1. K2CdThTe3S (Pm): PET-MAD-S 1.6+D3(BJ) (machine-learned potential) (remark: doubtful: the cell and its end members may not have kept one structure) excess enthalpy over a mechanical mixture of P2/m K2CdThTe4 and P2/m K2CdThS4 16.02 meV per atom